[r²SCAN] wurtzite indium nitride, Si in an interstitial position (Si(i)): shortest Si–N separation, defect charge +4 = 1.76 Å
[r2SCAN ΔSCF on HSE06 geometries] Si3N4/GaN stack with interfaces on the polar GaN faces, Si atom (bonded to 4 N at 1.74 to 1.91 Å; 4.0 Å from the defect's centre; 2.2 Å into the amorphous Si3N4 from the interface at the Ga face (0001) of GaN) at a Ga dangling bond (backed by three N) (charge +1; 1.1 Å into the GaN from the interface at the Ga face (0001) of GaN) in a stack (remark: atoms' shifts narrowly missed their lab check; one small model of the interface; the frozen core made Si's shifts 12% too large in test molecules): Si 2p binding energy shift relative to the average inside the defect-free amorphous Si3N4 = 0.87 eV
[HSE06 on r2SCAN geometries] an extra Cu atom in hydrogenated amorphous carbon (a-C:H) with 36% H, Fermi level at mid-gap (remark: not checked against measurements; the glass is a bond-switching model): most stable charge state = 0.00 e
[ωB97X-D3(BJ)] gaseous CuO, name: copper monoxide: distance between the copper and oxygen atoms = 1.769 Å
[rev-vdW-DF2] SiHN(C(CH3)(NCH3))(CH3)* → Me-amd* + SiH* on the Ni(111) surface, Me-amd: N,N'-dimethylacetamidinate (remark: this method missed its lab check): ETS − EIS, with the adsorbed reactant as initial state = 0.21 eV
[TASK] N vacancy with added 2 H near the interface of Si3N4 on Si(001), 0.1 Å from interface 1 on the Si side (remark: one site in one model; shallow levels aren't counted): thermodynamically stable charge state with the Fermi level at the Si valence band maximum = 1 e, q at EF = E_CBM of Si = 0.00 e
[transition-state theory on ωB97M-V//r2SCAN+rVV10] methylated amorphous SiO2 (a model of SiOCH), with 2.8 Si-CH3 and 1.4 OH per nm², reaction O-[C3H9Si]* + AlEt3 → O-AlEt2* + [C3H9Si]Et (AlEt3 = triethylaluminium) at a full inhibitor layer of (dimethylamino)trimethylsilane (bound by SiMe3(NMe2) + H* → SiC3H9* + C2H7N; 0.7 per nm²), 1.45 nm² cell, gas at 10 Pa (remark: not checked against measurements; one patch of a glass that a learned potential made; the slab may have a lower form; with estimated vibrations): base-10 logarithm of the unimolecular rate constant from the adsorbed state in s⁻¹ at 250 °C = -5.3
[r2SCAN+rVV10 + transition-state theory with a kT/h prefactor] Si4O5N2/Si(001), Si dangling bond (backed by three Si, a centre of the Pb family) near the interface, 0.9 Å into the Si from interface 1, total charge 0, reaction: Si-H + HF → Si-F + H2 (remark: one path at one site in one model; not checked against measurements): log10 k_−1 (k_−1 in s⁻¹, reverse step, ZPE-corrected) at 125 °C = -11.2, log10 k_−1 (k_−1 in s⁻¹, reverse step, ZPE-corrected) at 400 °C = -1.1
[transition-state theory on CCSD(T)//PBE0-D3(BJ)] gas-phase reaction Si(NMe2)3(OEt) → SiH(NMe2)3 + MeCHO (remark: not checked against measurements): log10 of the high-pressure-limit rate constant in s⁻¹ at 200 °C = -21.0, log10 of the high-pressure-limit rate constant in s⁻¹ at 300 °C = -15.0, log10 of the high-pressure-limit rate constant in s⁻¹ at 400 °C = -10.8
[ωB97M-V/SMD//B3LYP-D4] silicon nitride Si-N scission by HF2⁻ with NH4⁺ (aqueous, cluster model Si(NH2)2F-NHSiH3), associative mechanism, 3 additional explicit waters, preformed etchant complex at 1 mol/L (remark: this method missed its lab check): ΔE_elec of the adduct intermediate Int3 vs. separated reactants = -152.9 kJ/mol, ΔEel(TS4, H transfer) vs. separated reactants = -96.7 kJ/mol, ΔEel for separated reactants → Int4 (adduct) = -96.4 kJ/mol, electronic energy of the fifth transition state relative to the separated reactants (H transfer) = -88.8 kJ/mol, relative electronic energy of adduct IM5 (separated reactants as zero) = -119.0 kJ/mol, electronic energy of the sixth transition state relative to the separated reactants (Si-N breaks) = -83.4 kJ/mol
[DD-r2SCAN] 4H-SiC in P63mc, interstitial Ni, in its lowest form at each charge (remark: not checked against measurements): one third of the trace of the isotropic elastic dipole tensor, Tr(P)/3, in the 0 charge state (positive if the defect expands the lattice) = 12.1 eV
[ωB97M-V//PBE0-D3(BJ)] gas-phase reaction BHCl2 → BCl + HCl (remark: not checked against measurements): heat of reaction, ΔH, at 298 K = 343.1 kJ/mol
[HSE06 on r2SCAN geometries] amorphous InGaZnO4 quenched at 3 K/ps, In atom (neighbours O at 2.10, 2.12, 2.17, 2.21 and 2.41 Å; nearest metal In at 3.18 Å; 2.02 Å from the defect) at an O vacancy (charge +1; the missing O was bonded to 2 In and 1 Zn; nearest metals Zn at 1.9 Å, In at 2.0 Å, In at 2.0 Å, Ga at 3.3 Å and Zn at 3.6 Å) (remark: a learned potential made the glass; this form is never the stable one in HSE06): Ns↑ − Ns↓ in the atom's PAW sphere = 0.048 electrons, on-site p spin magnetisation within the PAW radius = 0.028 electrons, d-projected spin population within the atomic PAW sphere = 0.008 electrons
[PBEsol + Boltzmann transport with a constant mean free path] tetragonal Os2BaP2 in I4/mmm, relaxed using the r2SCAN functional (remark: the same calculation in r2SCAN missed its lab check; so anisotropic that a polycrystal's value can lie far from the mean): apparent charge-carrier density from the modulus of the mean Hall constant at 295 K = 2.53 ×10²² cm⁻³, carrier Hall mobility normalised to a mean free path of 1 nm at 295 K = 1.08 cm²/Vs
[transition-state theory on r2SCAN+rVV10 with rev-vdW-DF2's prefactor] single Cu adatom on unpassivated Ti-terminated TiN(111) (remark: this method missed its lab check on barriers; the program warned about an electronic state; the slab's magnetism may be an artefact): Γ_hop per path in the easiest direction at 25 °C = 2.4e+10 s⁻¹, Γ_hop per path in the easiest direction at 100 °C = 5.6e+10 s⁻¹
[optB88-vdW//r2SCAN+rVV10] Si0.5Ge0.5(100)-(2×1), with one H on each dimer atom, reaction Ge-H* + Ge2H6 → Ge-GeH3* + GeH4, 1.22 nm² cell (remark: not checked against measurements; one random arrangement of the alloy): reaction energy to the adsorbed products, relative to the separated reactants = -0.57 eV, overall reaction energy, separated reactants to separated products = -0.34 eV, byproduct desorption energy, E_des = 0.24 eV
[r²SCAN] a-GaZnO (Ga:Zn = 1:2), Zn atom (bonded to 5 O; 3.07 Å from the defect) at interstitial H (charge -1; as a hydroxyl; nearest metals Zn at 2.4 Å, Ga at 2.5 Å, Zn at 2.5 Å, Zn at 2.5 Å and Ga at 3.0 Å) (remark: such values missed their lab check; a learned potential made the glass; metals trap two of the electrons, and in HSE06 such forms are almost never as stable as charge +1): ⁶⁷Zn quadrupole coupling C_Q (eQV_zz/h) = 10.5 MHz, electric field gradient asymmetry parameter = 0.77
[ωB97X-D3(BJ)] the reactant complex of the gas-phase abstraction Ru(PhEt)(chd) + CH3 → Ru(cyclo[C(CH2CH2)CHCHCHCHCH])(chd) + CH4, doublet; PhEt: ethylbenzene, chd: 1,3-cyclohexadiene: ΔS(298 K, 1 bar) relative to separated reactants = -95.1 J/(mol K), Σq_Hirshfeld (atoms of reactant 1) = -0.02 e, total spin population on the atoms of the first reactant = 0.04
[ωB97M-V//r2SCAN+rVV10] HfCp(NMe2)3 adsorbed on bare Ge(100), with buckled dimers (p(2×2)), molecularly adsorbed at 0.78 per nm² (remark: the same calculation in r2SCAN+rVV10 missed its lab check; partly dissociated, with a bond stretched by over 18%): adsorbate binding energy Eb (more negative = stronger binding) = -2.24 eV
[r2SCAN+rVV10] shorted capacitor of (0001)-oriented wurtzite-type AlN with (001)-oriented, SrO-terminated SrRuO3 electrodes, 8 cation planes thick, cubic perovskite SrRuO3 strained to fit the film, abrupt single-domain model, planes counted from the interface that the polarization points away from (remark: not checked against measurements; an electrode reconstructed): DOS at the Fermi level in cation layer 7 = 0.00017 per eV per cation, DOS at the Fermi level in cation layer 8 = 0.00088 per eV per cation
[LDA on PBEsol geometries] TaSi2 in P6222, randomly placed Ta atoms on Si sites, 12.2 per 100 lattice sites, or 18% of the Si sites: density of states at the Fermi level = 0.42 states/(eV atom)
[ωB97M-V/SMD//B3LYP-D4] the third transition state in the aqueous cleavage of the Si-N bond of Si(NH2)2(OH)-NHSiH3 (a cluster model of silicon nitride) by water (helped by H2PO4⁻), 3 further explicit waters, etchant at 1 mol/L, associative path; at this point: Si-O forms: Wiberg bond index of the Si–N bond to the leaving group = 0.72, charge of the central Si in Knizia's intrinsic atomic orbital scheme = 1.78 e, IAO charge on the leaving N = -1.20 e, Wiberg index of the developing Si···O bond = 0.12
[HSE06 on r2SCAN geometries] amorphous 10:1:1 indium-gallium-zinc oxide, O atom (neighbours In at 2.11 Å (which has 6 O), In at 2.12 Å (4 O), In at 2.20 Å (5 O), In at 2.20 Å (6 O); 2.68 Å from the defect) at an O vacancy holding one H (charge +1; as H on metal; the missing O was bonded to 4 In; nearest metals In at 2.2 Å, In at 2.2 Å, In at 2.3 Å, In at 2.3 Å and In at 3.4 Å) (remark: such values missed their lab check; a learned potential made the glass): nuclear quadrupole coupling constant C_Q of ¹⁷O = -2.14 MHz, electric field gradient asymmetry parameter = 0.70
[scalar-relativistic r2SCAN] argon–ruthenium neutral-atom pair in isolation, lowest-energy state found, ratio of the interatomic potential to the unscreened nuclear repulsion (remark: not checked against measurements): screening function at an interatomic distance of 2 Å = 0.000346, screening function at an interatomic distance of 2.2 Å = 0.000213, screening function at an interatomic distance of 2.4 Å = 0.000109, screening function at an interatomic distance of 2.6 Å = 5.6e-05, screening function at an interatomic distance of 2.8 Å = 2.84e-05, screening function at an interatomic distance of 3 Å = 1.32e-05
[ωB97M-V//ωB97X-D3(BJ)] gas-phase dissociative ionization e⁻ + Mo(CO)(CNMe) → Mo(CO) + CNMe⁺ + 2 e⁻, CNMe: methyl isocyanide (remark: not checked against measurements; a ground state's spin is unsure): reaction threshold energy from thermochemistry at 0 K = 13.00 eV
[r2SCAN-D4//ωB97X-D3(BJ)] gas-phase dissociative ionization e⁻ + GeMe3(NHtBu) → GeMe2(NHtBu) + CH3⁺ + 2 e⁻ (remark: not checked against measurements): reaction threshold energy from thermochemistry at 0 K = 13.13 eV
[PBEsol on r2SCAN+rVV10 geometries] Al_Hf at the 180° domain wall on (110) in polar orthorhombic HfO2 (space group Pca2_1), with the tetragonal pattern reversed and the polar layers in register, charge -1, defect at (0, 0, 0) of the non-polar parent's cell, one defect per 73 Å² of wall, wall moving with oxygen crossing the cation plane (remark: not checked against measurements; depends on the cell's width): energy barrier for moving the defect-free domain wall over the same wall area = 0.276 eV
[transition-state theory on rev-vdW-DF2//r2SCAN+rVV10] OH-terminated amorphous HfO2 (6.7 OH nm⁻²), reaction [C2H5S]* + HfCl4 → Cl* + [C2H5S]HfCl3 at a full inhibitor layer of ethanethiol (bound by EtSH + OH* → C2H5S* + H2O; 3.3 per nm²), 10 Pa gas pressure, 1.19 nm² cell (remark: not checked against measurements; from a constrained structure, not a true saddle; in the adsorbed product the ligand only bridges to the surface; one patch of a glass that a learned potential made; the constraint may raise the top; the products lie above the transition state; with estimated vibrations): log10 of the net rate per site in s⁻¹ at 150 °C, ignoring competing reactions = 2.4, log10 of the net rate per site in s⁻¹ at 250 °C, ignoring competing reactions = 1.8, log10 of the net rate per site in s⁻¹ at 350 °C, ignoring competing reactions = 1.3
[PBE0-D3(BJ)/SMD//B3LYP-D4 with no outer waters] the aqueous conversion of [Ag(SO4)(H2O)3]⁻ (distorted tetrahedral, singlet, ligand bound by 1 sulfuryl O) to [Ag(SO4)(H2O)2]⁻ (T-shaped, singlet, ligand bound by 1 sulfuryl O), balanced by liquid water; ligand, in any protonation state: sulfate (remark: not checked against measurements; a structure keeps a stray imaginary mode): standard Gibbs free energy change at 25 °C = -1.2 kJ/mol
[r2SCAN + Boltzmann transport] Mo(321) (bcc, clean flat surface), primitive surface mesh (remark: this method missed its lab check): complement of the specularity parameter, 1 - p (0 for specular scattering) = 0.602, ⟨Δρ·d⟩ per surface, average over current directions, thick film = 6.80 μΩ cm nm, excess resistivity × film thickness per surface, thick-film limit, for current flow along [1-1-1] = 4.38 μΩ cm nm, excess resistivity × film thickness per surface, thick-film limit, for current flow along [1-45] = 9.24 μΩ cm nm, diffuse scattering fraction 1 - p before relaxation (0 for specular scattering) = 0.596, thickness-normalised excess resistivity Δρ·d for one surface of a thick film, 100% diffuse scattering = 11.29 μΩ cm nm
[rev-vdW-DF2//r2SCAN+rVV10] amorphous TiO2 with 4.1 OH per nm², reaction Ru(tmm)(CO)3 → Ru(tmm)(CO)2* + CO (Ru(tmm)(CO)3 = tricarbonyl(trimethylenemethane)ruthenium) at a full inhibitor layer of bis(dimethylamino)dimethylsilane (bound by SiMe2(NMe2)2 + H* → SiC4H12N* + C2H7N; 2.0 per nm²), less one molecule per cell,, 1.46 nm² cell (remark: not checked against measurements; one patch of a glass that a learned potential made): apparent activation energy relative to the separated reactants = 1.07 eV, activation energy from the adsorbed state = 1.68 eV, transition-state destabilization by the inhibitor (positive if raised), inhibited minus uninhibited surface at their respective best sites = 0.02 eV, reaction energy to the adsorbed products, relative to the separated reactants = 0.78 eV, overall reaction energy, separated reactants to separated products = 0.78 eV
[rev-vdW-DF2] CH3C(CH)NC* → CH3CCH* + CN* on Co/Si-terminated CoSi(100): N-C bond length in the transition state (breaking bond) = 2.06 Å, magnitude of the TS imaginary frequency with the slab atoms held fixed = 292 cm^-1, total net Bader charge of the adsorbed species in the TS geometry = -1.92 e, ΔE_ZPE‡ for the forward reaction = -0.09 eV